Calculations on TaNi3 in Pm-3m with PET-OMat-S (machine-learned potential) yield a GH of 56.02 GPa, an aggregate Young's modulus Y (VRH) of 154.6 GPa, a c11 of 271.8 GPa, a c12 of 185.6 GPa, a c44 of 66.77 GPa and a Poisson's ratio νH in the Hill approximation of 0.380. With r²SCAN, we obtain for ordered TaNiAl0.5In0.5 in P-4m2 (at the lattice parameters of Ta2Pt2AlIn) a GH of 63.60 GPa, an aggregate Young's modulus Y (VRH) of 151.9 GPa, a c11 of 168.7 GPa, a c12 of 42.75 GPa and a c13 of 38.10 GPa.